Co₂MoNi (I4/mmm, No. 139), neutral Ni vacancy, 32-atom supercell, referenced to the pure elements by SevenNet-0 (machine-learned potential) (remark: doubtful: the cells may differ in a second way, such as a distortion that only some of them made, so their differences needn't come from the stated change) → ΔEf 1.85 eV
C₄MoNTi₄ (R3̄m, No. 166), neutral H at an interstitial site, 40-atom supercell, referenced to the pure elements by optB86b-vdW (remark: doubtful: it includes the strain energy of another functional's geometry) → ΔEf 1.29 eV